1. BeAg2TiSe4 (I-42m, #121): PBEsol+U harmonic mean of the directional hole effective masses 2.151 m_0